Simulation summary

Formula & Case & Theory & Remark & Defect charge state in electronic equilibrium with the electrode [e] \\
\hline
oxygen vacancy in TiN(001)/m-HfO2(010)/TiN(001) stack with 3.7 extra O atoms per nm² & within the monoclinic HfO2 layer, d = 7.0 Å from the electrode's outermost plane, interface 2, 4 Hf neighbours, 9.4×10¹³ cm^-2 & r2SCAN & one site in one model; the defect moves or rebonds away from this site; includes another atom's leaving its site; only metastable here; the charge is unsure & 2 \\